When the zirconium monosulfide(101̄0) surface [P6₃/mmc] (5.8 Å film) is calculated with r2SCAN+SOC (remark: doubtful), the electronic density of states near the Fermi level (within about 0.2 eV) is 0.350 states/eV per atom.

When the (010) facet of Ni-Cu compound NiCu₂ [Immm] (3.5 Å film) is calculated with EAM (force field), the surface energy per unit area is 2.6 J/m^2.

When the (110) facet of NaLiSe (sodium lithium selenide) [F4̄3m] (9.2 Å film) is calculated with DFT-LDA (remark: doubtful: the cells may differ in a second way, such as a distortion that only some of them made, so their differences needn't come from the stated change), the ionization potential is 4.4 eV.

When a freestanding sheet of Sn₃S₂Se₄ [Cm] (2 layers) is calculated with HSE06@PBE (remark: doubtful), the electron affinity χ is 5.0 eV.

We ran RPBE on a Pt dopant on a Ni site (14-fold site) in Mg₃Ni₂₀B₆ (magnesium nickel boride) [Fm3̄m] (1 in 20) (remark: doubtful) and found that its electronic density of states near the Fermi level (within about 0.4 eV) is 0.739 states/eV per atom.

We ran DFT (PBE) on the dihafnium sulfide(101̄0) surface [P6₃/mmc] (5.9 Å film) and found that its surface energy per unit area is 2.0 J/m^2.

We ran DFT (r2SCAN) on an Al dopant on a Sn site in SnSi₂Ge₃ [P3m1] (1 in 4) (remark: doubtful: it includes the strain energy of another functional's geometry) and found that its energy of substitution is -0.4 eV.

We ran Stillinger-Weber (force field) on the ordered CdS₀.₆Se₀.₄(112̄0) surface [R3m] (8.5 Å film) and found that its surface energy per unit area is 0.8 J/m^2.

We ran PET-OMat-S (machine-learned potential) on NaP₂BiSe₆ [P2₁] and found that its atomic volume is 27 Å3/atom.

We ran DFT (PBEsol) on the (110) facet of TiMoSi₄ (titanium molybdenum silicide) [F222] (6.1 Å film) (remark: doubtful: it includes the strain energy of another functional's geometry) and found that its surface energy per unit area is 2.7 J/m^2.

When the cadmium telluride(110) surface (11.7 Å film) is calculated with GLLB-SC, the calculated direct band gap is 2.175 eV. Experiment gives CdTe (F-43m) a band gap of 1.4 eV (p-type electrode).

When ordered Hf₀.₅Zr₀.₅Si₂ [Amm2] is calculated with DFT (PBE), the cell length a is 3.666 Å, the lattice constant b is 3.696 Å, the lattice parameter c is 14.71 Å, the crystal density is 6.367 g/cm³, the average nearest-neighbor distance is 2.578 Å and the shortest interatomic distance is 2.418 Å.

We ran MACE-MPA-0 (machine-learned potential) on a Ge dopant on a Si site in tetragonal diplatinum silicide (1 in 8) (remark: doubtful) and found that its energy of substitution is 1.0 eV.

When a freestanding sheet of ordered In₀.₇₅Ga₀.₂₅Se [Pm] (1 layer) is calculated with PBE+D3(BJ), the average nearest-neighbor distance is 2.589 Å, the geometric thickness (center to center of the outermost atoms) is 5.375 Å, the cell length a is 3.957 Å and the lattice constant b is 6.867 Å.

We ran DFT (r2SCAN) on the Li-Mg compound Li₂Mg [I4/mmm] (remark: doubtful: it includes the strain energy of another functional's geometry) and found that its formation energy is 0.0 eV per atom.

We ran rev-vdW-DF2 on the Ga₂S₂Se(010) surface [Cc] (6.6 Å film) and found that its electron affinity χ is 4.1 eV.

When the magnesia(110) surface (6.0 Å film) is calculated with DFT (PBE), the calculated bandgap is 2.0 eV. In the lab, bulk MgO (rock salt, Fm-3m) shows a band gap of 7.7 eV.

When a freestanding sheet of stannous oxide [Pnma] (4 layers) is calculated with r2SCAN+rVV10, the cleaving energy is 0.3 J/m^2.

We ran EAM (force field) on the (110) surface of MgAg2Al [Fm-3m] (6.9 Å film) and found that its surface energy per unit area is 0.8 J/m^2.

When a Sn dopant on an Al site (site 3 of 3) in ordered Ga₀.₅Al₁.₅O₃ [R3] (1 in 12) is calculated with DFT (PBE), the cell length a is 4.950 Å, the lattice parameter c is 13.38 Å, the average distance from the dopant site to its 6 nearest neighbors is 2.163 Å and the per-atom volume change ΔV/V0 is 4.278 %.

When the (101̄0) facet of Hf-Re compound HfRe₂ [P6₃/mmc] (13.6 Å film) is calculated with DFT (r2SCAN) (remark: doubtful: it includes the strain energy of another functional's geometry), the surface energy per unit area is 3.0 J/m^2.

When the nickel(111) surface (6.1 Å film) is calculated with WC, the electronic density of states near the Fermi level (within about 0.2 eV) is 1.839 states/eV per atom, the spin polarization near EF is -82.20 % and the highest spin magnetic moment among all atomic sites is 0.729 μB.

When the Sc-Al compound Sc₃Al [Pm3̄m] is calculated with MS2 (remark: doubtful: it includes the strain energy of another functional's geometry), the formation energy is -0.2 eV per atom.

We ran DFT (PBE) on a neutral Nb-on-Ta antisite defect in ordered Ta₀.₄Nb₀.₆N [P6̄m2] (40-atom cell) and found that its electronic density of states near the Fermi level (within about 0.4 eV) is 0.101 states/eV per atom.